* hydroxyl-covered monoclinic HfO2(-111) with OH densities of 2.3 nm⁻² (terminal) and 2.3 nm⁻² (bridging), C atom (in C12H29N3Ta; bonded to 2 H, N and C; one of 4 alike) of the adsorbed product of the step O-H* + Ta(NtBu)(NEt2)3 → O-Ta(NtBu)(NEt2)2* + HNEt2, coverage = 0.76/nm2: PBEsol ΔSCF on r²SCAN+rVV10 geometries (remark: its lab check passed, but had no case like this; the product may have lower forms) core-level C 1s binding energy (from the vacuum level of the adsorbate-free surface, calibrated to one measured line) 290.35 eV
* hydroxylated monoclinic ZrO2(-111), with 4.5 bridging OH per nm², C atom (bonded to 3 H and C; one of 2 alike) of intact adsorbed acetone, coverage 0.75 per nm²: PBEsol ΔSCF on r²SCAN+rVV10 geometries (remark: its lab check passed, but had no case like this; a bond of the surface opens) core-level C 1s binding energy (from the vacuum level of the adsorbate-free surface, calibrated to one measured line) 289.60 eV
* SiO2(101) (α-cristobalite, 4.9 OCH3 nm⁻²), C atom (in C3H9Si; bonded to 3 H and Si; one of 3 alike) of reacted SiMe3(NMe2) (split into C3H9Si (on O) and C3H9N (with CH3 from the slab, with no bond to the surface)), coverage = 0.61/nm2: PBEsol ΔSCF on r²SCAN+rVV10 geometries (remark: its lab check passed, but had no case like this; other products may be lower) core-level C 1s binding energy (from the vacuum level of the adsorbate-free surface, calibrated to one measured line) 288.71 eV